DFT results

With r²SCAN, we obtain for the V-Cr-Mn compound VCrMn2 (P4/mmm, tetragonal) (remark: may be wrong, to judge by measurements) a Curie transition temperature of 2870 K, a mean-field ordering temperature of 3660 K, a θCW of -5280 K, a spin wave (SW) bandwidth WSW of 878 meV, a spin-wave stiffness coefficient of 9870 meV Å² and an exchange stiffness coefficient of 69 pJ/m.